Simulation summary

## Cd₄SSeTe₂ (Pm), at 2 GPa
DFT-PBE results
longest center-to-vertex distance in the Cd coordination polyhedron: 2.825 Å
volumetric change: -4.364 %